First-principles data

| formula | case | method | remark | vibrational frequency in the harmonic approximation [cm⁻¹] |
|---|---|---|---|---|
| β-Si3N4(10-10) (NH2: 4.5 nm⁻², NH: 4.5 nm⁻²) | band of the scissor of NH2 bonded to Hf and Si (mixed with the scissor of NH2 bonded to Si; one mode per cell) at the reacting site after the step N-H* + Hf(NMe2)4 → N-Hf(NMe2)3* + HNMe2, 1.3 nm² cell | PBEsol | such values missed their lab check in r2SCAN+rVV10; the product may have lower forms | 1511 |
| α-cristobalite SiO2(101) with a single-silanol density of 4.9 nm⁻² | band of the O-H stretch of OH bonded to Hf and Si (one mode per cell) at the reacting site after the step O-Hf(OMe)3* + H2O → O-Hf(OH)(OMe)2* + MeOH (earlier: Hf(OMe)4 monomer binds at O-H and loses OMe as MeOH), 1.6 nm² cell | PBEsol | such values missed their lab check in r2SCAN+rVV10; the product may have lower forms | 3534 |